Computed values

(ethylcyclopentadienyl)(pyrrolyl)ruthenium adsorbed on a full inhibitor layer of aniline (bound by aniline → C6H6N* + ½ H2; 5.4 per nm²), less one molecule per cell, on clean (111) facet of Cu (lateral cell area: 1.48 nm²) was studied in transition-state theory on rev-vdW-DF2//r2SCAN+rVV10 (remark: not checked against measurements; with estimated vibrations), where its log10 of the rate constant of molecular desorption in s⁻¹ (150 °C) equals 12.9.
Within optB88-vdW//r2SCAN+rVV10, the reaction [O]* + MoO2Cl2 → Cl* + [O]MoO2Cl* at a full inhibitor layer of pivalic acid (bound by tBuCOOH → C5H9O* + O* + ½ H2; 2.6 per nm²) on clean (110) facet of Mo (lateral cell area: 1.54 nm²) (remark: not checked against measurements; what leaves is a radical) is found to have a reaction energy (from the separated reactants to the separated products) of 3.05 eV.
Within transition-state theory on rev-vdW-DF2//r2SCAN+rVV10, the reaction HfCl4 → HfCl3* + Cl* at a full inhibitor layer of aniline (bound by aniline → C6H6N* + ½ H2; 4.0 per nm²) on Ru(0001) surface covered by a quarter monolayer of oxygen on hcp sites in a (2×2) pattern (1.76 nm² slab cell, gas phase at 10 Pa) (remark: not checked against measurements; an inhibitor lifts off the surface, over an unknown barrier; from a constrained structure, not a true saddle; includes a rearrangement of the surface; the inhibitors move aside, over an unknown barrier; the top may be a constrained point on the way into the layer; with estimated vibrations) is found to have a Arrhenius activation energy of the reaction from the adsorbed state (250 °C) of 0.98 eV, a log10 of the rate constant of the reaction from the adsorbed state in s⁻¹ (250 °C) of 3.3 and a log10 of the forward rate per site in s⁻¹, ignoring the reverse reaction (250 °C) of -7.1.
Within transition-state theory on optB88-vdW//r2SCAN+rVV10, the reaction N-[C6H12BO2]* + HfCl4 → N-HfCl3* + [C6H12BO2]Cl at a full inhibitor layer of pinacolborane (bound by HBpin + H* → BC6H12O2* + H2; 1.7 per nm²) on NH₂/NH-terminated amorphous Si₃N₄ (4.3 NH₂/nm², 4.3 NH/nm²) (1.16 nm² slab cell, gas phase at 10 Pa) (remark: not checked against measurements; an unconfirmed saddle; its edge-sharing tetrahedra may be unusually reactive; one patch of a glass that a learned potential made; the slab has a lower form; with estimated vibrations) is found to have a log10 of the net rate per site in s⁻¹, ignoring competing reactions (150 °C) of -7.5, a log10 of the net rate per site in s⁻¹, ignoring competing reactions (250 °C) of -3.6 and a log10 of the net rate per site in s⁻¹, ignoring competing reactions (350 °C) of -1.9.
The reaction O-[C3H9Si]* + MoO2Cl2 → O-MoOCl2(O[C3H9Si])* at a full inhibitor layer of (dimethylamino)trimethylsilane (bound by SiMe3(NMe2) + H* → SiC3H9* + C2H7N; 3.4 per nm²) on Si(100)-(2×1), with one OH and one H on each dimer, and every OH on the same side of the row (1.18 nm² cell) was studied in rev-vdW-DF2//r2SCAN+rVV10 (remark: not checked against measurements; an electron may have moved between the precursor and the surface), where its transition-state energy (relative to the separated reactants) equals 2.15 eV and its activation barrier (from the adsorbed state) equals 2.43 eV.
Within transition-state theory on optB88-vdW//r2SCAN+rVV10, the reaction O-H* + acetone → O-(acetone·H)* on amorphous HfO₂ with 6.7 OH/nm² (1.19 nm² slab cell, gas phase at 10 Pa) (remark: r2SCAN+rVV10 missed its lab check on sticking probabilities; a lower path may exist; one patch of a glass that a learned potential made; with estimated vibrations) is found to have a log10 of the rate constant of the reaction from the adsorbed state in s⁻¹ (250 °C) of 2.3.
Within transition-state theory on optB88-vdW//r2SCAN+rVV10, MoO2Cl2 adsorbed on a full inhibitor layer of (dimethylamino)dimethyl(octyl)silane (bound by SiMe2(nOct)(NMe2) + H* → SiC10H23* + C2H7N; 2.7 per nm²), less one molecule per cell, on amorphous Al₂O₃ with 7.2 OH/nm² (1.11 nm² slab cell, gas phase at 10 Pa) (remark: not checked against measurements; it binds more strongly between the inhibitors; one patch of a glass that a learned potential made; rates may be too high at low temperature; the slab has a lower form; with estimated vibrations) is found to have a log10 of the equilibrium fractional coverage by the intact molecule, ignoring reactions (400 °C) of -8.4.
Within transition-state theory on HSE06-D3(BJ)//r2SCAN+rVV10, the reaction O-H* + Hf(NMe2)4 → O-Hf(NMe2)3* + HNMe2 (Hf(NMe2)4 = tetrakis(dimethylamido)hafnium) on hydroxylated rutile SnO2(110), with 4.7 terminal OH and 4.7 bridging OH per nm² (1.29 nm² cell, gas at 10 Pa) (remark: r2SCAN+rVV10 missed its lab check on sticking probabilities; a lower, reacted state exists; an electron probably moves on adsorption; an upper limit; includes a surface proton's move; its electronic state is in doubt; no saddle was found; sensitive to the slab's thickness) is found to have a log10 of the net rate per site in s⁻¹, ignoring competing reactions (150 °C) of 4.1, a log10 of the net rate per site in s⁻¹, ignoring competing reactions (250 °C) of 4.1, a log10 of the net rate per site in s⁻¹, ignoring competing reactions (350 °C) of 4.0 and a log10 of the net rate per site in s⁻¹, ignoring competing reactions (450 °C) of 4.0.
Within transition-state theory on rev-vdW-DF2//r2SCAN+rVV10, the reaction O-H* + NiCp2 → O-Ni(C5H5)* + CpH (NiCp2 = bis(cyclopentadienyl)nickel) at a full inhibitor layer of (dimethylamino)trimethylsilane (bound by SiMe3(NMe2) + H* → SiC3H9* + C2H7N; 2.8 per nm²), less one molecule per cell, on amorphous SiO2 with 4.1 OH per nm² (1.45 nm² cell, gas at 10 Pa) (remark: not checked against measurements; one patch of a glass that a learned potential made; the slab has a lower form; with estimated vibrations) is found to have a log10 of the net rate per site in s⁻¹, ignoring competing reactions (150 °C) of -9.3, a log10 of the net rate per site in s⁻¹, ignoring competing reactions (250 °C) of -7.6 and a log10 of the net rate per site in s⁻¹, ignoring competing reactions (350 °C) of -6.4.
Tetrakis(dimethylamido)hafnium adsorbed on a full inhibitor layer of (dimethylamino)dimethyl(octyl)silane (bound by SiMe2(nOct)(NMe2) → SiC11H26N* + CH3*; 1.3 per nm²) on bare W(110) (1.48 nm² cell) was studied in rev-vdW-DF2//r2SCAN+rVV10 (remark: not checked against measurements; its electronic state is in doubt), where its molecular adsorption energy (negative if bound) equals -0.69 eV.
RuO4 adsorbed on a full inhibitor layer of 1-hexyne (bound by BuCCH → C6H9* + ½ H2; 5.6 per nm²) on clean TiN(100) (1.78 nm² slab cell, gas phase at 10 Pa) was studied in transition-state theory on optB88-vdW//r2SCAN+rVV10 (remark: not checked against measurements; it binds more strongly between the inhibitors; its electronic state is in doubt; the adsorbed precursor is ionized, so this holds only at about one per cell; with estimated vibrations), where its log10 of the equilibrium fractional coverage by the intact molecule, ignoring reactions (250 °C) equals -4.1.
The reaction Ru(dmbd)(CO)3 → RuC9H10O3* (in which its C bonds to the surface's N; Ru(dmbd)(CO)3 = tricarbonyl(2,3-dimethylbutadiene)ruthenium) on bare cubic TaN(100), distorted (lateral cell area: 1.54 nm²) was studied in r2SCAN+rVV10 (remark: this method missed its lab check on barriers; a structure isn't fully relaxed; includes a rearrangement of the surface; its electronic state is in doubt; the adsorbed molecule has a nearly broken bond; the ideal slab's distortion is peculiar to this cell), where its activation barrier (from the adsorbed state) equals 1.61 eV.
The reaction Ru(tmm)(CO)3 → C7H5O3Ru* + H* (by C-H scission; Ru(tmm)(CO)3 = tricarbonyl(trimethylenemethane)ruthenium) at a full inhibitor layer of butylphosphonic acid (bound by BuPO3H2 → PC4H10O3* + ½ H2; 4.8 per nm²) on clean (111) facet of Pt (lateral cell area: 1.67 nm²) was studied in optB88-vdW//r2SCAN+rVV10 (remark: not checked against measurements; from a constrained structure, not a true saddle), where its transition-state energy (relative to the separated reactants) equals 5.39 eV, its activation barrier (from the adsorbed state) equals 5.86 eV and its shift of the transition-state energy by the inhibitor (inhibited less uninhibited surface, each at its best site) equals 7.60 eV.
The reaction MoO2Cl2 → MoOCl2* + O* on bare Rh(111) (0.99 nm² cell) was studied in r2SCAN+rVV10 (remark: not checked against measurements; r2SCAN+rVV10's magnetism here may be an artefact), where its reaction energy (from the separated reactants to the adsorbed products) equals -1.99 eV.
Within rev-vdW-DF2//r2SCAN+rVV10, the reaction [C4H9S]* + Hf(NMe2)4 → NMe2* + [C4H9S]Hf(NMe2)3 (Hf(NMe2)4 = tetrakis(dimethylamido)hafnium) at a full inhibitor layer of butanethiol (bound by BuSH + OH* → C4H9S* + H2O; 3.8 per nm²) on disordered RuO₂ on Ru(0001) with an OH density of 3.8 nm⁻² (ruthenium native-oxide model) (lateral cell area: 1.57 nm²) (remark: not checked against measurements; from a constrained structure, not a true saddle; its electronic state is in doubt; one patch of a glass that a learned potential made) is found to have a transition-state energy (relative to the separated reactants) of 0.95 eV and an activation barrier (from the adsorbed state) of 1.69 eV.
The reaction C6H9* + H2 → hexyne + H* at a full inhibitor layer of 3-hexyne (bound by hexyne → C6H9* + H*; 2.6 per nm²) on bare (001) face of TiSi₂ in the C54 structure (Strukturbericht notation) (1.57 nm² slab cell, gas phase at 10 Pa) was studied in transition-state theory on r2SCAN+rVV10 (remark: this method missed its lab check on layers' densities and losses; the slab has a lower form), where its Arrhenius activation energy of the reaction from the adsorbed state (250 °C) equals 0.64 eV, its log10 of the prefactor of the reaction from the adsorbed state in s⁻¹ (250 °C) equals 12.5, its log10 of the rate constant of the reaction from the adsorbed state in s⁻¹ (250 °C) equals 6.3 and its log10 of the reaction probability per collision (250 °C) equals -13.7.
The reaction O-H* + Mo(PhEt)2 → O-Mo(PhEt)(PhEt·H)* (Mo(PhEt)2 = bis(ethylbenzene)molybdenum) on OH/4H-SiC(0001) (one OH on every first-layer Si) (0.98 nm² slab cell, gas phase at 10 Pa) was studied in transition-state theory on HSE06-D3(BJ)//r2SCAN+rVV10 (remark: r2SCAN+rVV10 missed its lab check on sticking probabilities; a lower path may exist; an electron probably moves on adsorption; crowded by its periodic images; on the hexagonally stacked one of this polytype's two terraces; the path runs on past a lower product; the product can fall back, so it assumes a further step that takes 1 s; with estimated vibrations), where its log10 of the net rate per site in s⁻¹, ignoring competing reactions (150 °C) equals -30.7, its log10 of the net rate per site in s⁻¹, ignoring competing reactions (250 °C) equals -27.5, its log10 of the net rate per site in s⁻¹, ignoring competing reactions (350 °C) equals -25.3 and its log10 of the net rate per site in s⁻¹, ignoring competing reactions (450 °C) equals -23.7.
Tricarbonyl(2,3-dimethylbutadiene)ruthenium adsorbed on (2×1)-reconstructed Si₀.₅Ge₀.₅(100) with each dimer atom capped by one H (lateral cell area: 1.22 nm²) was studied in r2SCAN+rVV10 (remark: one random arrangement of the alloy), where its shortest distance from the molecule's Ru to the surface's H equals 3.13 Å.
Within transition-state theory on optB88-vdW//r2SCAN+rVV10 (no better than guessing on published processes), the initial uptake of bis(cyclopentadienyl)ruthenium with no inhibitor on bare Ru(0001) versus amorphous Si2N2O with 1.7 NH2, 3.4 OH and 3.4 NH per nm² (precursor partial pressure 10 Pa) (remark: r2SCAN+rVV10 missed its lab check on sticking probabilities; first steps on ideal surfaces, not a film's selectivity; one patch of a glass that a learned potential made; the limits are for a further step that takes 1 s or no time; the slab has a lower form; this approach missed its lab check on selectivity; uptake on Ru(0001) may be too high) is found to have a lower limit of log10 of the uptake rate on Ru(0001) over that on Si2N2O (150 °C) of 18.8 and a upper limit of log10 of the uptake rate on Ru(0001) over that on Si2N2O (150 °C) of 22.4.
Within transition-state theory on HSE06-D3(BJ)//r2SCAN+rVV10, the reaction C4H12NOSi* + H* → C4H13NOSi at a full inhibitor layer of bis(dimethylamino)dimethylsilane (bound by SiMe2(NMe2)2 + H* → SiC4H12N* + C2H7N; 2.8 per nm²) on wurtzite CoO(0001) with 5.7 bridging OH per nm² (a model of native cobalt oxide) (lateral cell area: 1.40 nm²) (remark: r2SCAN+rVV10 missed its lab check on layers' densities and losses; the saddle may be that of another motion) is found to have a Arrhenius activation energy of the forward reaction (250 °C) of 2.14 eV, a log10 of the rate constant of the forward reaction in s⁻¹ (250 °C) of -6.8 and a log10 of the reverse rate constant in s⁻¹ (250 °C) of 8.9.
The reaction Mo(CO)2(NO)* + H2 → Mo(CO)(NO)(H2)* + CO (with further changes of bonds, with the co-reactant's H-H bond parted) on hydroxylated monoclinic ZrO2(-111), with 4.5 bridging OH per nm², carrying the product of O-H* + Mo(MeCp)(CO)2(NO) → O-Mo(CO)2(NO)* + MeCpH (1.33 nm² slab cell, gas phase at 10 Pa) was studied in transition-state theory on r2SCAN+rVV10 (remark: not checked against measurements; the reference surface relaxed to a lower form), where its Arrhenius activation energy of the reaction from the adsorbed state (250 °C) equals 0.93 eV, its log10 of the prefactor of the reaction from the adsorbed state in s⁻¹ (250 °C) equals 10.1, its log10 of the rate constant of the reaction from the adsorbed state in s⁻¹ (250 °C) equals 1.1, its log10 of the reverse rate constant in s⁻¹ (250 °C) equals 12.4 and its log10 of the reaction probability per collision (250 °C) equals -11.2.
The reaction Mo(C6H6)(C6H5)* + H2 → Mo(C6H5)(H2)* + C6H6 (with the co-reactant's H-H bond parted) on Cu2O(100) with 5.6 bridging OH per nm² (a model of copper's native oxide), carrying the product of Mo(C6H6)2 → C12H11Mo* + H* (by C-H scission) (1.43 nm² cell, gas at 10 Pa) was studied in transition-state theory on r2SCAN+rVV10 (remark: not checked against measurements; a higher saddle may lie on the way; a lower path may exist; an approximate top, which may be no true saddle; an unconfirmed saddle; the precursor's own reaction is doubtful; with estimated vibrations), where its log10 of the net rate per site in s⁻¹, ignoring competing reactions (150 °C) equals -12.9, its log10 of the net rate per site in s⁻¹, ignoring competing reactions (250 °C) equals -9.7, its log10 of the net rate per site in s⁻¹, ignoring competing reactions (350 °C) equals -7.5 and its log10 of the net rate per site in s⁻¹, ignoring competing reactions (450 °C) equals -5.9.
Within r2SCAN+rVV10, the reaction CCTBA → C12H9Co2O6* + H* (by C-H scission; CCTBA = dicobalt hexacarbonyl tert-butylacetylene) on clean (0001) facet of Co (lateral cell area: 1.47 nm²) (remark: this method missed its lab check on barriers) is found to have an activation barrier (from the adsorbed state) of 0.39 eV and a transition-state energy (relative to the separated reactants) of -4.19 eV.
Within transition-state theory on rev-vdW-DF2//r2SCAN+rVV10, H2 adsorbed on amorphous MoO3 with 4.1 OH per nm² (a model of molybdenum's native oxide), carrying the product of O-H* + Mo(NtBu)2(NMe2)2 → O-Mo(NtBu)2(NMe2)* + HNMe2 (1.46 nm² slab cell, gas phase at 10 Pa) (remark: not checked against measurements; one patch of a glass that a learned potential made) is found to have a log10 of the equilibrium fractional coverage by the intact molecule, ignoring reactions (250 °C) of -7.7.